| crystal | space group | system | functional | remark | result |
|---|---|---|---|---|---|
| HfSSe | P3m1 | at 8 GPa | GW (G0W0@r²SCAN) | - | calculated Eg (direct) 1.805 eV |
| CoW₂ | Cmmm, No. 65 | - | PET-OMat-S (machine-learned potential) | - | formation energy per atom 0.18 eV/atom |
| CaMnO₈S₂ | C2/m, No. 12 | - | B3LYP | - | volume per atom 13.5 Å³/atom |
| KAg3HfSe4 | P-43m | - | PBEsol | - | volume per atom 28.9 Å³/atom |
| NbVN2 | P-6 | - | LDA (VWN) | - | average DOS within approximately ±0.4 eV of the Fermi level 0.211 states/eV per atom |
| ordered AgInZrTe₂.₅Se₀.₅ | Pm, No. 6 | - | PBEsol | - | transverse sound velocity vt of the polycrystalline aggregate 1.639 km s⁻¹; Debye characteristic temperature from elastic data 180.0 K |
| CrTi₂ | Cmcm, No. 63 | -0.5% biaxial strain in the (001) plane | r²SCAN | - | distance from chromium to the furthest atom in its first coordination sphere 2.454 angstrom; lattice strain perpendicular to the (001) planes 0.486 % |
| Cu₂Hf | P6/mmm, No. 191 | +2.25% biaxial strain in the (0001) plane | r²SCAN+SOC | - | volume per atom 15.1 Å³/atom |
| 2H-WTe2 | P63/mmc | +1.6% biaxial strain in the (0001) plane | rVV10 | - | volume per atom 27.2 Å³/atom |
| Hg3ZnSeTe3 | Cm | - | SOGGA | - | formation energy per atom -0.19 eV/atom |
| AuGaSe₂ | I-42m, No. 121 | - | PBEsol | - | formation energy per atom -0.31 eV/atom |
| BiCd₂O₆Y | R3, No. 146 | - | PBEsol | - | lowest q = 0 optical phonon frequency ν_opt (minus sign if imaginary) 89.39 cm-1 |
| MgCN₂ (magnesium cyanamide) | R-3m, No. 166 | at 4 GPa | r²SCAN | - | ΔV/V0 -3.688 % |
| CdIn₄SSb₄ | R3m, No. 160 | - | AM05 | - | formation energy per atom -0.17 eV/atom |
| Cu₃Rh | Pmm2, No. 25 | - | PBEsol | doubtful | ⟨vF⟩ 3.509 10⁵ m/s |
| CrFeCoPb | F-43m | - | PBEsol | - | lowest q = 0 optical phonon frequency ν_opt (minus sign if imaginary) 182.7 cm-1 |